compound	symmetry	system	functional	remark	result
Ca3Rh8B6	Fmmm	r2SCAN-relaxed structure, a < b < c	PBEsol + Boltzmann transport with a constant mean free path	the same calculation in r2SCAN missed its lab check	weak-field ordinary Hall coefficient at 295 K with the magnetic field along the a axis 7.39 ×10⁻¹⁰ m³/C; initial slope dρ_H/dB of the ordinary Hall resistivity for B ∥ b at 295 K (negative if electron-like) 1.50 ×10⁻¹⁰ m³/C; low-field ordinary Hall coefficient R_H at 295 K for B ∥ c 1.38 ×10⁻¹⁰ m³/C; directionally averaged low-field Hall coefficient R_0 at T = 295 K 3.42 ×10⁻¹⁰ m³/C
removal of a neutral PF3 fragment from Mo(CO)(PF3)⁺ in vacuum to leave Mo(CO)⁺	-	-	ωB97M-V//ωB97X-D3(BJ)	not checked against measurements; a ground state's spin is unsure	ΔE of dissociation at 0 K 0.91 eV
HF-adsorbed a-InGaZnO4 (7.7 HF/nm², initially bare surface)	-	1.16 nm² surface cell	r²SCAN+rVV10	a rebuilt layer, which a real surface needn't reach; from a provisional projection; one patch of a glass that a learned potential made	initial-state average ICOHP of the back bonds to O left unbroken, for surface Zn that gains 1 added F neighbors -1.95 eV; mean ICOHP of the intact Zn–O back bonds after modification, for surface Zn bonded to 1 added F -1.66 eV
reaction MoF5(OH)(g) → MoF4(OH)(g) + F(g)	-	-	ωB97M-V//ωB97X-D3(BJ)	not checked against measurements	bond cleavage energy at 0 K 3.33 eV
C at the asymmetric 52.2° grain boundary (3 -4 0)/(2 -11 10) (Σ75) in fcc Ir	-	lowest arrangement found, 3.61 solute atoms per nm²	DFT-r2SCAN	not checked against measurements	mean segregation energy per solute atom from the most favorable site in bulk Ir, negative if bound -1.93 eV
GeSi3	P-4m2	substitutional H on the Ge site, ordered alloy, chemical potentials referenced to the elemental phases	rev-vdW-DF2 with HSE06 band edges	not checked against measurements	defect formation energy at mid-gap 2.84 eV; favored charge state for the Fermi level at the gap center -1 e
copper cluster containing 5 atoms, supported on ruthenium(0001)	-	most stable cluster geometry obtained, surface reaction not included	r²SCAN+rVV10	this method missed its lab check; the program warned about an electronic state	E_b = [n E_adatom/slab − E_cluster/slab − (n − 1) E_slab]/n 0.30 eV; single-atom removal energy, referenced to an isolated adatom on the surface 0.48 eV
CH3 adsorbed on bare Ge(100), with buckled dimers (p(2×2))	-	coverage 0.78 per nm², intact	r²SCAN+rVV10	-	shortest C(adsorbate)-Ge(surface) bond length 1.97 Å; largest adsorption-induced change in C-H bond length 0.013 Å
dimerized Si(100)-(2×1) surface saturated with one H atom per dimer atom	-	reaction Si-H* + Ru(tmm)(CO)3 → Si-Ru(CO)3(tmm·H)* (Ru(tmm)(CO)3 = tricarbonyl(trimethylenemethane)ruthenium), surface cell area 1.18 nm², p = 10 Pa	transition-state theory on optB88-vdW//r²SCAN+rVV10	r2SCAN+rVV10 missed its lab check on sticking probabilities; from a constrained structure, not a true saddle; with estimated vibrations	Arrhenius activation energy referenced to the adsorbed state at 250 °C 1.52 eV; log k (base 10, k in s⁻¹) for the surface reaction from the adsorbed state at 250 °C -0.9; base-10 logarithm of the reverse rate coefficient in s⁻¹ at 250 °C -1.9; log10 of the forward rate per site in s⁻¹ at 250 °C, ignoring the reverse reaction -9.7
gaseous CBrI	-	name: bromoiodomethylene	PBE0-D3(BJ)//ωB97X-D3(BJ)	-	IE_v 8.97 eV; AIE 8.29 eV
In-Ga-Zn oxide (amorphous, 5:1:3 metal atomic ratio)	-	O atom (bonded to 3 In; 2.99 Å from the defect) at interstitial H (charge +1; as a hydroxyl; nearest metals In at 2.5 Å, In at 2.7 Å, Zn at 2.8 Å, In at 2.9 Å and In at 3.0 Å)	LAK on r²SCAN geometries	such values missed their lab check; a learned potential made the glass; the sign means little, as η is near 1	electric quadrupole coupling constant C_Q of the O-17 nucleus -2.73 MHz
RuO2F2(OH)⁻ (aq)	-	trigonal bipyramidal, triplet	ωB97M-V/SMD//B3LYP-D4 with no outer waters	-	HOMO energy level (E_HOMO) -9.936 eV; LUMO energy (may be a diffuse state) -1.713 eV; solvation energy from a continuum solvent model -240.1 kJ mol⁻¹; μ (center-of-mass origin) 2.89 D
clean Si-Co-Si trilayer-terminated CoSi2(111)	-	Cl atom (bonded to Si of the surface) of reacted TaCl5 (split into Cl3Ta (on Co and Si), Cl (on Si) and Cl (on Co and Si)), surface coverage 0.91 nm⁻²	RPBE ΔSCF on r²SCAN+rVV10 geometries	not checked against measurements; other products may be lower	Cl 2p3/2 binding energy plus the adsorbate-free surface's work function, minus the mean 2p3/2 binding energy of the inequivalent Cl atoms bonded to Ta in gaseous TaCl5 -2.41 eV
a-SiO2 (4.1 OH/nm²)	-	(2,4-dimethylpentadienyl)(ethylcyclopentadienyl)ruthenium adsorbed, 1.45 nm² supercell	r²SCAN+rVV10	one patch of a glass that a learned potential made; the slab has a lower form	d_min(Ru_molecule–H_surface) 2.57 Å; net Bader charge of the adsorbed molecule 0.09 e
In-Ga-Zn oxide (amorphous, 1:1:4 metal atomic ratio)	-	Zn atom (bonded to 4 O; 3.53 Å from the defect) at interstitial H (charge +1; as a hydroxyl; nearest metals Zn at 2.5 Å, Zn at 2.5 Å, In at 2.6 Å, Zn at 2.7 Å and In at 2.7 Å)	DFT-r2SCAN	such values missed their lab check; a learned potential made the glass; includes a lasting rearrangement of the glass	⁶⁷Zn NQCC (C_Q) 19.2 MHz; η_Q 0.66
4H-carborundum	-	Fe interstitial defect, 4H phase, 1 × 10^20 cm^-3 of defects with charge +2, ignoring phonon scattering by free carriers	r²SCAN + T-matrix and Boltzmann transport	this method missed its lab check on dopants that give free carriers; the defect's scattering is probably a little low	mode-averaged phonon-defect scattering rate at 2 THz with only the interatomic force constants (IFCs) perturbed 0.033 ns⁻¹; mode-averaged phonon-defect scattering rate at 3 THz with only the interatomic force constants (IFCs) perturbed 0.17 ns⁻¹; mode-averaged phonon-defect scattering rate at 4 THz with only the interatomic force constants (IFCs) perturbed 0.53 ns⁻¹; mode-averaged phonon-defect scattering rate at 6 THz with only the interatomic force constants (IFCs) perturbed 3.4 ns⁻¹; mode-averaged phonon-defect scattering rate at 8 THz with only the interatomic force constants (IFCs) perturbed 46 ns⁻¹; mode-averaged phonon-defect scattering rate at 12 THz with only the interatomic force constants (IFCs) perturbed 99 ns⁻¹
cyclo[CH(O)CHCHCHCHCH]* + O* → cyclo[CCHCHCH(O)CHCH]* + OH* on Mo(110)	-	-	harmonic transition-state theory on optB88-vdW//rev-vdW-DF2	the same calculation in rev-vdW-DF2 missed its lab check on barriers	lg(k_f/s⁻¹) at 200 °C, site-normalised, unit coverages -4.9; lg(k_f/s⁻¹) at 300 °C, site-normalised, unit coverages -1.8; lg(k_f/s⁻¹) at 400 °C, site-normalised, unit coverages 0.4; log10 of the backward rate constant in site⁻¹ s⁻¹ at 300 °C and unit coverages 8.5
C2H6/α-Al2O3(0001) adsorption system, bare surface	-	molecular adsorption, coverage 0.73 nm⁻²	HSE06-D3//r²SCAN+rVV10	-	ΔE_ads (negative means binding) -0.57 eV
dissociation of gaseous Sn(NH2) into Sn and NH2	-	-	r²SCAN-D4//ωB97X-D3(BJ)	not checked against measurements; an atom's spin-orbit lowering may be too small	bond cleavage energy at 0 K 2.97 eV
one He atom on free-standing monolayer h-BN with a six-atom hole (one ring) whose 6 rim atoms each carry one H	-	-	transition-state theory on RPBE-D3(0) on r²SCAN+rVV10 geometries	not checked against measurements; rough, by a factor of ten or more; no tunnelling	log₁₀ of the per-pore translocation rate in s⁻¹ from gas at 25 °C and 1 bar 1.1; log₁₀ of the per-pore translocation rate in s⁻¹ from gas at 400 °C and 1 bar 4.4
free pair of neutral carbon and tungsten atoms	-	lowest-energy state found, with respect to the isolated atoms	scalar-relativistic PBE0	not checked against measurements; lacks spin-orbit coupling, which matters here	interaction energy ΔE_int at 1.4 Å -1.558 eV; interaction energy ΔE_int at 1.5 Å -3.720 eV
tetragonal P42/nmc ZrO2 with Te substituting 3.12% of the cations	-	relaxed lattice parameters and positions (zero stress), one Zr31TeO64 SQS, no configurational averaging	r²SCAN+rVV10	-	effective coordination number around Te 4.8; mean bond length around Te 2.084 Å; effective coordination number around Zr 6.6; mean bond length around Zr 2.154 Å; effective coordination number around O 3.3; mean bond length around O 2.152 Å
(0001) surface of β-Si3N4 with 6.0 OH and 6.0 NH groups per square nanometre	-	reaction O-H* + Ru(PhEt)(Et-chd) → O-Ru(Et-chd)(PhEt·H)* (Ru(PhEt)(Et-chd) = (1-ethyl-1,4-cyclohexadiene)(ethylbenzene)ruthenium), 1.50 nm² supercell	HSE06-D3(BJ)//r²SCAN+rVV10	not checked against measurements; the slab has a lower form	ΔE_r for forming the adsorbed products from the non-interacting reactants -0.14 eV
FeB-type hafnium monosilicide	Pnma	-	TASK	not checked against measurements	ballistic conductance per unit area across the (001) plane 0.212 ×10¹⁵ S/m²; ballistic conductance per unit area across the (100) plane 0.229 ×10¹⁵ S/m²; ballistic conductance per unit area across the (010) plane 0.246 ×10¹⁵ S/m²; ballistic conductance per unit area across the (110) plane 0.239 ×10¹⁵ S/m²; ballistic conductance per unit area across the (101) plane 0.222 ×10¹⁵ S/m²; ballistic conductance per unit area across the (011) plane 0.239 ×10¹⁵ S/m²
gas-phase ion-pair formation e⁻ + SiMe(OH)3 → SiMe(OH)2⁺ + OH⁻ + e⁻	-	-	B2GP-PLYP-D3(BJ)//ωB97X-D3(BJ)	not checked against measurements	thermodynamic threshold (T = 0 K) 10.30 eV
free pair of neutral silver and lutetium atoms	-	lowest-energy state found, with respect to the isolated atoms	scalar-relativistic PBE0	not checked against measurements	interaction energy ΔE_int at 0.9 Å 380.5 eV; interaction energy ΔE_int at 1 Å 231.6 eV; interaction energy ΔE_int at 1.1 Å 144.7 eV; interaction energy ΔE_int at 1.2 Å 92.05 eV; interaction energy ΔE_int at 1.3 Å 59.19 eV; interaction energy ΔE_int at 1.4 Å 38.16 eV
reaction Ti(N(CH3)2)2Cl2* + Al(N(CH3)2)2* → Al(N(CH3)2)2Cl* + Ti(N(CH3)2)2Cl* on Al-terminated Al3Ti(110)	-	-	optB88-vdW//rev-vdW-DF2	this method puts whole depositions too far uphill	reaction energy for separately adsorbed reactants and products -0.22 eV
gaseous MnS2⁺	-	rearranged, cation of: manganese disulfide	ωB97M-V//ωB97X-D3(BJ)	spin-contaminated	ground state multiplicity M 3
electron-impact ion-pair formation from gas-phase SbOF giving SbO⁺ and F⁻	-	-	PBE0-D3(BJ)//ωB97X-D3(BJ)	not checked against measurements	thermodynamic threshold (T = 0 K) 9.53 eV
reaction Mo(N(CH3)2)4(NH)* → Mo(N(CH3)2)4* + NH* on Mo/N-terminated β-Mo2N(001)	-	-	harmonic transition-state theory on RPBE//rev-vdW-DF2	-	lg(k_fwd/s⁻¹) at 200 °C -0.3; lg(k_fwd/s⁻¹) at 300 °C 2.0; lg(k_fwd/s⁻¹) at 400 °C 3.7; log10 of the backward rate constant in site⁻¹ s⁻¹ at 300 °C and unit coverages 2.7
Si_Al substitution at the Σ5 (310)[001] STGB in Cu3Au-type Al3Sc	-	0.95 solute atoms/nm²	DFT-r2SCAN	not checked against measurements	segregation energy from the same sort of site in bulk Al3Sc (negative if bound) at the most stable site -0.55 eV
(3 NH2 + 1 NH3) per 4 top Al atoms on AlN(0001)	-	MoCl5 adsorbed, 1.00 nm² supercell	transition-state theory on r²SCAN+rVV10	not checked against measurements; includes a surface proton's move; the polar slab has an unscreened field	Arrhenius activation energy E_a,des for desorption of the intact molecule, T = 250 °C 1.25 eV; log10 of the pre-exponential for desorption of the adsorbed molecule without reaction, in s⁻¹, at 250 °C 19.5; log10 of the rate coefficient for molecular desorption in s⁻¹ at 150 °C 4.6; log10 of the rate coefficient for molecular desorption in s⁻¹ at 250 °C 7.5; log10 of the rate coefficient for molecular desorption in s⁻¹ at 350 °C 9.4; log10 of the rate coefficient for molecular desorption in s⁻¹ at 450 °C 10.8